First-principles data

Within RPBE on r2SCAN geometries, dissolved Na in HfC (Fm-3m) (rich limits set by the pure elements or spontaneous vacancies, ignoring other compounds) (remark: the same calculation in r2SCAN missed its lab check; this route is in doubt) is found to have an activation energy for Hf-vacancy-mediated diffusion at equilibrium under Hf-rich conditions, referenced to the most stable site of 9.97 eV and an activation energy for Hf-vacancy-mediated diffusion at equilibrium under C-rich conditions, referenced to the most stable site of 8.85 eV.